Simulation summary

melt-quenched amorphous InGaZnO4 (quench rate 270 K/ps), O atom (bonded to 2 Ga and 2 Zn; 3.97 Å from the defect) at an O vacancy (charge +2; the missing O was bonded to 3 In and 1 Zn; nearest metals In at 1.8 Å, Zn at 2.2 Å, In at 2.4 Å, In at 2.6 Å and Zn at 3.3 Å) by r²SCAN (remark: not checked against measurements; a learned potential made the glass; includes a lasting rearrangement of the glass; without the cell's charged background, about 0.2 eV higher per unit of positive charge; with the core hole its sign may differ) => initial-state O 1s binding-energy shift (relative to its element's mean in the defect-free film) 0.61 eV, initial-state O 1s binding-energy shift (relative to the same atom without the defect) 0.06 eV
non-crystalline In–Ga–Zn oxide with [In]:[Ga]:[Zn] = 1:1:2, O atom (bonded to 2 In, 1 Ga and 1 Zn; 3.40 Å from the defect) at interstitial H (charge -1; as a hydroxyl; nearest metals Zn at 2.5 Å, In at 2.6 Å, Zn at 2.6 Å, Zn at 2.9 Å and Zn at 3.0 Å) by r²SCAN (remark: not checked against measurements; a learned potential made the glass; it may ionize in a larger cell; metals trap two of the electrons, and in HSE06 such forms are almost never as stable as charge +1; includes a lasting rearrangement of the glass; without the cell's charged background, about 0.2 eV higher per unit of positive charge; with the core hole its sign may differ) => initial-state O 1s binding-energy shift (relative to its element's mean in the defect-free film) -0.45 eV, initial-state O 1s binding-energy shift (relative to the same atom without the defect) 0.15 eV
amorphous In-Ga-Zn oxide (In:Ga:Zn = 2:3:1), O atom (bonded to 2 In and 2 Ga; 3.76 Å from the defect) at an O vacancy holding one H (charge -1; as H on metal; the missing O was bonded to 1 In and 2 Ga; nearest metals Ga at 1.6 Å, Ga at 2.2 Å, In at 2.5 Å, Ga at 2.7 Å and Ga at 3.5 Å) by r²SCAN (remark: not checked against measurements; a learned potential made the glass; it may ionize in a larger cell; metals trap two of the electrons, and in HSE06 such forms are almost never as stable as charge +1; without the cell's charged background, about 0.2 eV higher per unit of positive charge; with the core hole its sign may differ) => initial-state O 1s binding-energy shift (relative to its element's mean in the defect-free film) 0.22 eV, initial-state O 1s binding-energy shift (relative to the same atom without the defect) -0.20 eV
amorphous In-Ga-Zn oxide (In:Ga:Zn = 2:1:1), O atom (bonded to 3 In and 1 Zn; 3.24 Å from the defect) at interstitial H (charge -1; as a hydroxyl; nearest metals In at 2.5 Å, Zn at 2.6 Å, Ga at 2.6 Å, In at 2.6 Å and In at 3.0 Å) by r²SCAN (remark: not checked against measurements; a learned potential made the glass; it may ionize in a larger cell; metals trap two of the electrons, and in HSE06 such forms are almost never as stable as charge +1; includes a lasting rearrangement of the glass; without the cell's charged background, about 0.2 eV higher per unit of positive charge; with the core hole its sign may differ) => initial-state O 1s binding-energy shift (relative to its element's mean in the defect-free film) 0.04 eV, initial-state O 1s binding-energy shift (relative to the same atom without the defect) 0.02 eV
non-crystalline In–Ga–Zn oxide with [In]:[Ga]:[Zn] = 2:2:1, O atom (neighbours Ga at 1.86 Å (which has 4 O), Ga at 1.90 Å (5 O), In at 2.14 Å (6 O)), defect-free, melt-quenched sample 6 by r²SCAN (remark: not checked against measurements; a learned potential made the glass) => initial-state O 1s binding-energy shift (relative to its element's mean in the defect-free film) 0.06 eV
a-GaZnO (Ga:Zn = 1:1), O atom (bonded to 2 Ga and 1 Zn; 2.87 Å from the defect) at an O vacancy holding one H (charge -1; as H on metal; the missing O was bonded to 2 Ga and 2 Zn; nearest metals Zn at 1.9 Å, Ga at 2.1 Å, Ga at 2.1 Å, Zn at 2.2 Å and Zn at 3.2 Å) by r²SCAN (remark: not checked against measurements; a learned potential made the glass; metals trap two of the electrons, and in HSE06 such forms are almost never as stable as charge +1; without the cell's charged background, about 0.2 eV higher per unit of positive charge; with the core hole its sign may differ) => initial-state O 1s binding-energy shift (relative to its element's mean in the defect-free film) 0.37 eV, initial-state O 1s binding-energy shift (relative to the same atom without the defect) -0.02 eV
non-crystalline In–Ga–Zn oxide with [In]:[Ga]:[Zn] = 3:1:2, O atom (bonded to 3 In; 2.93 Å from the defect) at an O vacancy (charge 0; the missing O was bonded to 3 In and 1 Zn; nearest metals Zn at 1.6 Å, In at 1.9 Å, In at 2.5 Å, In at 2.9 Å and In at 3.1 Å) by r²SCAN (remark: not checked against measurements; a learned potential made the glass; it may ionize in a larger cell; with the core hole its sign may differ) => initial-state O 1s binding-energy shift (relative to its element's mean in the defect-free film) -0.04 eV, initial-state O 1s binding-energy shift (relative to the same atom without the defect) 0.02 eV
non-crystalline In–Ga–Zn oxide with [In]:[Ga]:[Zn] = 4:2:3, O atom (bonded to 4 Zn; 2.54 Å from the defect) at interstitial H (charge -1; as H on metal; nearest metals In at 1.8 Å, Zn at 2.3 Å, In at 2.8 Å, Zn at 3.0 Å and Zn at 3.1 Å) by r²SCAN (remark: not checked against measurements; a learned potential made the glass; usually not the lowest form at this charge; without the cell's charged background, about 0.2 eV higher per unit of positive charge; with the core hole its sign may differ) => initial-state O 1s binding-energy shift (relative to its element's mean in the defect-free film) -0.35 eV, initial-state O 1s binding-energy shift (relative to the same atom without the defect) 0.03 eV
non-crystalline In–Ga–Zn oxide with [In]:[Ga]:[Zn] = 10:1:1, O atom (bonded to 2 In, 1 Ga and 1 Zn; to 2 In and 1 Ga without the defect; 2.51 Å from the defect) at an O vacancy holding two H (charge +2; as one H on metal and a hydroxyl; the missing O was bonded to 2 In, 1 Ga and 1 Zn; nearest metals In at 2.1 Å, Zn at 2.2 Å, In at 2.2 Å, Ga at 2.4 Å and Ga at 3.7 Å) by r²SCAN (remark: not checked against measurements; a learned potential made the glass; without the cell's charged background, about 0.2 eV higher per unit of positive charge; with the core hole its sign may differ) => initial-state O 1s binding-energy shift (relative to its element's mean in the defect-free film) 0.81 eV, initial-state O 1s binding-energy shift (relative to the same atom without the defect) 0.71 eV
non-crystalline In–Ga–Zn oxide with [In]:[Ga]:[Zn] = 2:1:2, O atom (bonded to 1 In and 2 Ga; 3.19 Å from the defect) at an O vacancy (charge +2; the missing O was bonded to 2 In and 2 Zn; nearest metals In at 2.4 Å, Zn at 2.7 Å, In at 2.8 Å, Zn at 3.2 Å and In at 3.6 Å) by r²SCAN (remark: not checked against measurements; a learned potential made the glass; includes a lasting rearrangement of the glass; without the cell's charged background, about 0.2 eV higher per unit of positive charge; with the core hole its sign may differ) => initial-state O 1s binding-energy shift (relative to its element's mean in the defect-free film) -0.02 eV, initial-state O 1s binding-energy shift (relative to the same atom without the defect) -0.03 eV
a-InGaO (In:Ga = 1:1), O vacancy holding one H (charge -1; with two electrons trapped on metals) by r²SCAN (remark: not checked against measurements; a learned potential made the glass; without the cell's charged background, about 0.2 eV higher per unit of positive charge; with the core hole its sign may differ; some sites may ionize in a larger cell; most sites are probably less stable than at charge +1) => initial-state O 1s binding-energy shift (averaged over the O within 4 Å of the defect, relative to the same atoms without it, mean over 10 sites) -0.06 eV, initial-state O 1s binding-energy shift (averaged over the O within 4 Å of the defect, relative to the same atoms without it, lowest of 10 sites) -0.16 eV, initial-state O 1s binding-energy shift (averaged over the O within 4 Å of the defect, relative to the same atoms without it, highest of 10 sites) 0.04 eV
a-GaZnO (Ga:Zn = 2:1), O atom (bonded to 3 Ga; 3.28 Å from the defect) at an O vacancy holding one H (charge -1; as H on metal; the missing O was bonded to 3 Ga; nearest metals Ga at 1.9 Å, Ga at 1.9 Å, Ga at 2.3 Å, Zn at 3.2 Å and Ga at 3.3 Å) by r²SCAN (remark: not checked against measurements; a learned potential made the glass; metals trap two of the electrons, and in HSE06 such forms are almost never as stable as charge +1; without the cell's charged background, about 0.2 eV higher per unit of positive charge; with the core hole its sign may differ) => initial-state O 1s binding-energy shift (relative to its element's mean in the defect-free film) 0.08 eV, initial-state O 1s binding-energy shift (relative to the same atom without the defect) 0.31 eV
non-crystalline In–Ga–Zn oxide with [In]:[Ga]:[Zn] = 3:2:1, O atom (bonded to 1 In, 1 Ga and 1 Zn; 3.26 Å from the defect) at interstitial H (charge -1; as H on metal; nearest metals Zn at 1.8 Å, In at 1.9 Å, Ga at 2.9 Å, Zn at 3.1 Å and In at 3.1 Å) by r²SCAN (remark: not checked against measurements; a learned potential made the glass; usually not the lowest form at this charge; without the cell's charged background, about 0.2 eV higher per unit of positive charge; with the core hole its sign may differ) => initial-state O 1s binding-energy shift (relative to its element's mean in the defect-free film) -0.19 eV, initial-state O 1s binding-energy shift (relative to the same atom without the defect) -0.01 eV
a-GaZnO (Ga:Zn = 1:5), O atom (bonded to 4 Zn; 3.81 Å from the defect) at interstitial H (charge -1; as H on metal; nearest metals Zn at 1.6 Å, Zn at 1.8 Å, Zn at 2.6 Å, Ga at 2.9 Å and Zn at 3.2 Å) by r²SCAN (remark: not checked against measurements; a learned potential made the glass; usually not the lowest form at this charge; without the cell's charged background, about 0.2 eV higher per unit of positive charge; with the core hole its sign may differ) => initial-state O 1s binding-energy shift (relative to its element's mean in the defect-free film) -0.43 eV, initial-state O 1s binding-energy shift (relative to the same atom without the defect) -0.07 eV
non-crystalline In–Ga–Zn oxide with [In]:[Ga]:[Zn] = 1:3:6, O atom (bonded to 1 Ga and 3 Zn; 3.02 Å from the defect) at an O vacancy (charge 0; the missing O was bonded to 4 Zn; nearest metals Zn at 1.6 Å, Zn at 1.7 Å, Zn at 1.8 Å, Zn at 1.9 Å and Zn at 2.7 Å) by r²SCAN (remark: not checked against measurements; a learned potential made the glass; with the core hole its sign may differ) => initial-state O 1s binding-energy shift (relative to its element's mean in the defect-free film) 0.06 eV, initial-state O 1s binding-energy shift (relative to the same atom without the defect) -0.03 eV
a-InZnO (In:Zn = 1:3), O atom (bonded to 4 Zn; 3.29 Å from the defect) at interstitial H (charge +1; as a hydroxyl; nearest metals Zn at 2.3 Å, Zn at 2.4 Å, Zn at 2.4 Å, Zn at 2.6 Å and Zn at 2.6 Å) by r²SCAN (remark: not checked against measurements; a learned potential made the glass; without the cell's charged background, about 0.2 eV higher per unit of positive charge; with the core hole its sign may differ) => initial-state O 1s binding-energy shift (relative to its element's mean in the defect-free film) 0.31 eV, initial-state O 1s binding-energy shift (relative to the same atom without the defect) 0.04 eV
non-crystalline In–Ga–Zn oxide with [In]:[Ga]:[Zn] = 3:1:1, O atom (bonded to 2 In and 1 Zn; 3.06 Å from the defect) at interstitial H (charge -1; as a hydroxyl; nearest metals In at 2.7 Å, In at 2.8 Å, In at 2.9 Å, In at 3.0 Å and Zn at 3.1 Å) by r²SCAN (remark: not checked against measurements; a learned potential made the glass; metals trap two of the electrons, and in HSE06 such forms are almost never as stable as charge +1; includes a lasting rearrangement of the glass; without the cell's charged background, about 0.2 eV higher per unit of positive charge; with the core hole its sign may differ) => initial-state O 1s binding-energy shift (relative to its element's mean in the defect-free film) -0.75 eV, initial-state O 1s binding-energy shift (relative to the same atom without the defect) -0.38 eV
a-InZnO (In:Zn = 1:2), O atom (bonded to 3 In and 1 Zn; 2.57 Å from the defect) at interstitial H (charge +1; as a hydroxyl; nearest metals Zn at 2.5 Å, Zn at 2.5 Å, In at 2.7 Å, In at 2.9 Å and Zn at 3.1 Å) by r²SCAN (remark: not checked against measurements; a learned potential made the glass; includes a lasting rearrangement of the glass; without the cell's charged background, about 0.2 eV higher per unit of positive charge; with the core hole its sign may differ) => initial-state O 1s binding-energy shift (relative to its element's mean in the defect-free film) 0.07 eV, initial-state O 1s binding-energy shift (relative to the same atom without the defect) -0.04 eV
amorphous In-Ga oxide (In:Ga = 3:1), O atom (bonded to 3 In; 2.55 Å from the defect) at interstitial H (charge -1; as a hydroxyl; nearest metals In at 2.4 Å, In at 2.5 Å, In at 2.6 Å, Ga at 2.9 Å and In at 2.9 Å) by r²SCAN (remark: not checked against measurements; a learned potential made the glass; it may ionize in a larger cell; metals trap two of the electrons, and in HSE06 such forms are almost never as stable as charge +1; without the cell's charged background, about 0.2 eV higher per unit of positive charge; with the core hole its sign may differ) => initial-state O 1s binding-energy shift (relative to its element's mean in the defect-free film) -0.35 eV, initial-state O 1s binding-energy shift (relative to the same atom without the defect) -0.25 eV
amorphous In-Ga-Zn oxide (In:Ga:Zn = 1:3:2), O atom (bonded to 2 Ga and 2 Zn; to 2 Ga and 1 Zn without the defect; 2.68 Å from the defect) at interstitial H (charge -1; as a hydroxyl; nearest metals Ga at 2.4 Å, Ga at 2.5 Å, Zn at 2.6 Å, Zn at 2.7 Å and In at 2.8 Å) by r²SCAN (remark: not checked against measurements; a learned potential made the glass; metals trap two of the electrons, and in HSE06 such forms are almost never as stable as charge +1; without the cell's charged background, about 0.2 eV higher per unit of positive charge; with the core hole its sign may differ) => initial-state O 1s binding-energy shift (relative to its element's mean in the defect-free film) 0.41 eV, initial-state O 1s binding-energy shift (relative to the same atom without the defect) 0.14 eV
amorphous In-Ga oxide (In:Ga = 1:5), O atom (bonded to 2 In and 2 Ga; 3.34 Å from the defect) at interstitial H (charge -1; as a hydroxyl; nearest metals Ga at 2.5 Å, In at 2.5 Å, Ga at 2.5 Å, Ga at 2.8 Å and In at 2.9 Å) by r²SCAN (remark: not checked against measurements; a learned potential made the glass; metals trap two of the electrons, and in HSE06 such forms are almost never as stable as charge +1; without the cell's charged background, about 0.2 eV higher per unit of positive charge; with the core hole its sign may differ) => initial-state O 1s binding-energy shift (relative to its element's mean in the defect-free film) 0.24 eV, initial-state O 1s binding-energy shift (relative to the same atom without the defect) 0.06 eV
a-InGaO (In:Ga = 2:1), O atom (bonded to 3 In and 1 Ga; 3.22 Å from the defect) at an O vacancy (charge +2; the missing O was bonded to 1 In and 2 Ga; nearest metals Ga at 2.1 Å, In at 2.4 Å, Ga at 2.6 Å, In at 3.3 Å and In at 3.3 Å) by r²SCAN (remark: not checked against measurements; a learned potential made the glass; without the cell's charged background, about 0.2 eV higher per unit of positive charge; with the core hole its sign may differ) => initial-state O 1s binding-energy shift (relative to its element's mean in the defect-free film) 0.27 eV, initial-state O 1s binding-energy shift (relative to the same atom without the defect) 0.20 eV
non-crystalline In–Ga–Zn oxide with [In]:[Ga]:[Zn] = 1:4:1, O atom (bonded to 1 In and 2 Ga; 3.32 Å from the defect) at an O vacancy (charge +2; the missing O was bonded to 3 Ga; nearest metals Ga at 1.8 Å, Ga at 2.1 Å, Ga at 2.3 Å, In at 2.8 Å and Ga at 3.3 Å) by r²SCAN (remark: not checked against measurements; a learned potential made the glass; includes a lasting rearrangement of the glass; without the cell's charged background, about 0.2 eV higher per unit of positive charge; with the core hole its sign may differ) => initial-state O 1s binding-energy shift (relative to its element's mean in the defect-free film) -0.41 eV, initial-state O 1s binding-energy shift (relative to the same atom without the defect) 0.29 eV
non-crystalline In–Ga–Zn oxide with [In]:[Ga]:[Zn] = 1:1:4, O atom (bonded to 1 Ga and 2 Zn; 3.56 Å from the defect) at an O vacancy holding one H (charge -1; as H on metal; the missing O was bonded to 1 Ga and 2 Zn; nearest metals Ga at 1.9 Å, Zn at 2.0 Å, Zn at 2.5 Å, Zn at 3.5 Å and Zn at 3.6 Å) by r²SCAN (remark: not checked against measurements; a learned potential made the glass; metals trap two of the electrons, and in HSE06 such forms are almost never as stable as charge +1; includes a lasting rearrangement of the glass; without the cell's charged background, about 0.2 eV higher per unit of positive charge; with the core hole its sign may differ) => initial-state O 1s binding-energy shift (relative to its element's mean in the defect-free film) -0.44 eV, initial-state O 1s binding-energy shift (relative to the same atom without the defect) -0.06 eV